{"formula": "Ti2V3W", "sg": "No. 166", "xc": "HSE12s", "remark": "doubtful: it relaxed to a cell whose proportions differ from the given one's by over 8%", "calculated energy gap [eV]": 0.00}
{"formula": "SnGeSi", "sg": "No. 164", "case": "neutral missing germanium atom, 24-atom supercell, referenced to the pure elements", "xc": "WC", "remark": "doubtful: it includes the strain energy of another functional's geometry", "energy of formation [eV]": -0.31}
{"formula": "RbSr2BiO5", "sg": "Immm", "case": "N substituting for O (6-fold site), 1 in 20", "xc": "DFT-HSE06", "remark": "doubtful: it includes the strain energy of another functional's geometry", "substitutional energy [eV]": 5.10}
{"formula": "MnFe3PtPd", "sg": "No. 25", "xc": "DFT-PBEsol", "remark": "doubtful", "electronic density of states near the Fermi level (within about 0.2 eV) [states/eV per atom]": 0.859, "spin polarization near the Fermi level [%]": -18.62, "maximum local spin moment [μ_B]": 2.809}
{"formula": "double perovskite Ca2ScSbO6", "case": "(010) surface, film 5.6 angstroms in thickness", "xc": "DFT-HSE06", "mean nearest-neighbour distance [Å]": 1.986, "geometric slab thickness excluding atomic radii [Å]": 4.868, "shortest interatomic distance [Å]": 1.892}
{"formula": "CoPt3", "sg": "Pm-3m", "case": "Ge substituting for Pt, 1 in 24", "xc": "DFT-PBEsol", "lattice parameter a [Å]": 3.828, "average distance from the dopant site to its 12 nearest neighbors [Å]": 2.697, "lattice volume change on a per-atom basis [%]": -0.145}
{"formula": "HfNbInC", "sg": "No. 164", "case": "neutral niobium interstitial, 32-atom supercell, referenced to the pure elements", "xc": "DFT-r2SCAN", "energy of formation [eV]": 5.24}
{"formula": "Mg2TaN3", "sg": "No. 36", "case": "(100) surface, film 10.1 angstroms in thickness", "xc": "DFT-HSE06", "calculated energy gap [eV]": 3.76}
{"formula": "GeSeTe", "sg": "No. 5", "xc": "DFT-PBEsol", "lattice parameter a [Å]": 11.70, "unit-cell edge length b [Å]": 6.057, "c-axis lattice parameter [Å]": 5.791}
{"formula": "MgZrRhIn", "sg": "No. 216", "case": "neutral magnesium on the rhodium site, 32-atom supercell, referenced to the pure elements", "xc": "DFT-PBEsol", "energy of formation [eV]": 3.40}
{"formula": "Cs2WBr6 (cesium hexabromotungstate(IV))", "sg": "No. 225", "experimental value": "formation enthalpy = -1132 kJ/mol, or -1.304 eV/atom (single crystal, 298 K)", "xc": "mBEEF", "remark": "doubtful: it includes the strain energy of another functional's geometry", "formation enthalpy [eV/atom]": -1.23}
{"formula": "Ru2PtCuAl2", "sg": "No. 65", "xc": "r2SCAN+D3(BJ)-ATM+SOC", "V/N [Å^3/atom]": 13.2}
{"formula": "YInSe3", "sg": "No. 160", "case": "nanosheet, 1-layer slab", "xc": "HISS", "calculated min. direct gap [eV]": 1.448}
{"formula": "Ge2SnTe4", "sg": "No. 12", "xc": "DFT-HSE06", "remark": "doubtful: it includes the strain energy of another functional's geometry", "formation enthalpy [eV/atom]": -0.06}
{"formula": "BaAl2S4 (barium thioaluminate)", "sg": "No. 97", "case": "(100) surface, film 7.7 angstroms in thickness", "experimental value": "bulk BaAl2S4 (cubic, Pa-3): band gap = 4.1 eV", "xc": "HSEsol+SOC", "calculated min. direct gap [eV]": 4.458}
{"formula": "alpha-diniobium carbide", "sg": "No. 62", "case": "(010) surface, film 4.6 angstroms in thickness", "xc": "DFT-PBEsol", "electronic density of states near the Fermi level (within about 0.2 eV) [states/eV per atom]": 0.598}